Computed values

Compound	Space group	System	expt.	Method	Remark	E_vac − E_CBM [eV]
InTaO4	C2/m	(001) surface, 6.6 Å film	-	DFT-r2SCAN	-	5.7
(110)-oriented anatase HfO2 surface	-	t_film = 7.0 Å	HfO2 (phase not stated): electron affinity = 2.7 eV	HSE06@PBE	-	2.1
Sn3Se3S	-	neutral Se-on-Sn antisite (Se_{Sn}) (next to 2 S and 2 Se) in a sheet, calculated in a cell of 28 atoms	-	DFT-r2SCAN	doubtful	4.9
BeCN2	-	film with its surfaces parallel to the (100) planes, slab thickness of about 9 Å, surface indexed in the ordered cell	-	DFT (LDA)	-	2.6
(010)-oriented ordered Cd0.5Zn0.5Te surface	Pmc2_1, No. 26	t_film = 7.7 Å	-	HSE12s	-	3.3
(010)-oriented In3AsS3 surface	Cm, No. 8	t_film = 6.1 Å	-	DFT-r2SCAN	-	4.4
(10-10)-oriented Ga6P5As surface	P31m, No. 157	t_film = 11.6 Å	-	DFT-r2SCAN	-	3.8
(100)-oriented CaYAgS3 surface	P2_1/m, No. 11	t_film = 21.9 Å	-	HISS	-	4.3